Computed values

Q: What does HSE give for a regular Si-O bond near the interface of amorphous Al2O3 on amorphous SiO2 (0.4 Å into the amorphous Al2O3 from interface 1, total charge 0, reaction: among the atoms of Si-O + a free H atom, a step that breaks Al-O, Al-O and Al-O and forms Al-O and O-H) (remark: one path at one site in one model; not checked against measurements)?
A: The ΔE = E$_{final}$ − E$_{initial}$ is 0.87 eV.

Q: What does a collision-limit estimate on ωB97M(2)//PBE0-D3(BJ) give for the gas-phase reaction LaCp2(NMe2) → LaCp2 + NMe2 (remark: not checked against measurements)?
A: The upper-limit estimate of log10(k$_{∞}$ / s⁻¹) at T = 200 °C is -17.4, the upper-limit estimate of log10(k$_{∞}$ / s⁻¹) at T = 300 °C is -10.8 and the upper-limit estimate of log10(k$_{∞}$ / s⁻¹) at T = 400 °C is -6.3.

Q: What does r2SCAN+rVV10 give for ZrO$_{2}$ + 6.25 at.% Er (cation basis), orthorhombic Pbca, antipolar, with 1.56% of O sites empty to balance the dopant charge (lattice-matched to the polar phase's (111) plane under +2% biaxial strain, own minimum-energy orientation, cation disorder from a single Zr$_{30}$Er$_{2}$O$_{63}$ SQS)?
A: The volume/cation is 34.79 Å³ and the σ$_{in}$-plane, mean (+ tensile, − compressive) is 7.0 GPa.

Task: estimate the DD-PBE0 on HSE06 geometries result for Ni substituting for B in BN (space group F-43m) (charge +1, spin 1, about Cs symmetry, nucleus: Ni with 4 N at 1.77 Å, part of the defect and with the most spin) (remark: not checked against measurements).
Answer: nickel-61 quadrupolar coupling constant C$_{Q}$ 51.6 MHz